## MgCdO2 in R-3m, element: O
r²SCAN results
mean screening shift of the O 1s core level: 1.39 eV